First-principles data

| compound | space group | case | functional | remark | substitutional energy [eV] |
|---|---|---|---|---|---|
| trigonal As2 Sr1 Zn2 | P-3m1, No. 164 | arsenic-site tellurium (Te(As)), sublattice concentration 1/12 | PET-MAD-S 1.6+D3(BJ) (machine-learned potential) | - | 0.03 |
| trigonal S3 Se1 Ti1 Zr1 | P3m1, No. 156 | sulfur-site arsenic (As(S)) (site 2 of 3), sublattice concentration 1/12 | PET-MAD-S 1.6 (machine-learned potential) | doubtful: it includes the strain energy of another functional's geometry | 2.58 |